Computed values

ScBN2 (C2/m), (001) surface, 4.9 Å film
functional: SevenNet-0 (machine-learned potential)
γ_surf: 0.59 J/m²

ordered Sn0.5Si0.5O2(100) surface (I-4, no. 82), 7.9 Å film
functional: MACE-MPA-0 (machine-learned potential)
γ_surf: 0.39 J/m²

RhPt(110) surface (P4/mmm, no. 123), 5.8 Å film
functional: DFT-PBEsol
γ_surf: 2.44 J/m²

MnP-type PtGe (Pnma), (001) surface, 9.1 Å film
functional: DFT (LDA)
γ_surf: 1.49 J/m²

Co3Cu(100) surface (I4/mmm, no. 139), 7.0 Å film
functional: DFT-PBEsol
γ_surf: 2.54 J/m²

NiAs-type SnCu (P63/mmc), (10-10) surface, 7.1 Å film
functional: DFT (LDA)
γ_surf: 1.08 J/m²

rutile VO2(100) surface, 11.4 Å film
functional: DFT (LDA)
remark: doubtful: it includes the strain energy of another functional's geometry
γ_surf: 0.97 J/m²

LaNi2SiGe(110) surface (I4mm, no. 107), 4.1 Å film
functional: DFT (LDA)
remark: doubtful: it includes the strain energy of another functional's geometry
γ_surf: 1.58 J/m²

MnFeTe2 (P-3m1), (10-10) surface, 14.1 Å film
functional: DFT (LDA)
remark: doubtful: it includes the strain energy of another functional's geometry
γ_surf: 0.91 J/m²

Nb2VCN2(110) surface (I4/mmm, no. 139), 8.6 Å film
functional: DFT-r2SCAN
γ_surf: 1.41 J/m²

Hf2S(10-10) surface (P63/mmc, no. 194), 11.7 Å film
functional: DFT-PBE
γ_surf: 2.03 J/m²

wurtzite CdO(10-10) surface, 6.2 Å film
functional: DFT-r2SCAN
remark: doubtful: it includes the strain energy of another functional's geometry
γ_surf: 0.92 J/m²
measured: CdO (Fm-3m): mean surface energy 0.5 J/m² (rough surface enthalpy from heat of dissolution of powder, heat of solution calorimetry)

Cu (Fm-3m), (111) surface, 10.3 Å film
functional: PET-MAD-S 1.6 (machine-learned potential)
γ_surf: 1.59 J/m²
measured: Cu (Fm-3m): mean surface energy 1.65 J/m² (solid-vapor)

AlInO3(10-10) surface (P63/mmc, no. 194), 11.4 Å film
functional: MACE-MPA-0 (machine-learned potential)
γ_surf: 0.91 J/m²

NiAs-type MoN(10-10) surface, 10.0 Å film
functional: PET-MAD-S 1.6 (machine-learned potential)
γ_surf: 1.58 J/m²

ordered Zr0.25Ti0.75O2(010) surface (Cmmm, no. 65), 9.8 Å film
functional: SevenNet-l3i5 (machine-learned potential)
γ_surf: 0.72 J/m²

Mn(001) surface (P4132, no. 213), 7.4 Å film
functional: revPBE
remark: doubtful: it includes the strain energy of another functional's geometry
γ_surf: 3.19 J/m²

Ce2BiO2(101) surface (I4/mmm, no. 139), 7.6 Å film
functional: MACE-MPA-0 (machine-learned potential)
γ_surf: 0.73 J/m²

CuAuSn(001) surface (I4/mmm, no. 139), 19.2 Å film
functional: DFT (LDA)
γ_surf: 1.04 J/m²

Ta2WCo9(0001) surface (R-3m, no. 166), 12.3 Å film
functional: DFT-PBEsol
γ_surf: 3.18 J/m²

Mn2HgS3(100) surface (Imm2, no. 44), 6.1 Å film
functional: DFT-PBE
γ_surf: 0.40 J/m²

LiMg7(11-20) surface (P-6m2, no. 187), 7.9 Å film
functional: DFT-PBEsol
γ_surf: 0.79 J/m²

zinc-blende MgSe (F-43m), (110) surface, 8.4 Å film
functional: rSCAN
γ_surf: 0.52 J/m²

zinc-blende AlP (F-43m), (110) surface, 15.5 Å film
functional: DFT-PBEsol
γ_surf: 0.99 J/m²

Cs2TiCl3Br3(11-20) surface (R3m, no. 160), 3.7 Å film
functional: r2SCAN+rVV10
γ_surf: 0.20 J/m²

HfZr2N3(001) surface (Immm, no. 71), 14.4 Å film
functional: PET-OMat-S (machine-learned potential)
γ_surf: 2.14 J/m²

antifluorite Na2S(110) surface, 11.6 Å film
functional: revPBE+D3
remark: doubtful: it includes the strain energy of another functional's geometry
γ_surf: 0.60 J/m²

Ga2AlAs2Sb(010) surface (Imm2, no. 44), 8.3 Å film
functional: PBEsol+D3(BJ)
remark: doubtful: it includes the strain energy of another functional's geometry
γ_surf: 0.89 J/m²

ThBi2(100) surface (P4/nmm, no. 129), 11.3 Å film
functional: r2SCAN+SOC
remark: doubtful: it includes the strain energy of another functional's geometry
γ_surf: 0.87 J/m²

L10 PdZn(101) surface (P4/mmm, no. 123), 8.9 Å film
functional: DFT-PBE
γ_surf: 1.12 J/m²

CdHgZnTe3(010) surface (Imm2, no. 44), 4.6 Å film
functional: DFT-PBE
γ_surf: 0.13 J/m²

TaN(10-10) surface (P63/mmc, no. 194), 12.5 Å film
functional: DFT-PBEsol
γ_surf: 2.42 J/m²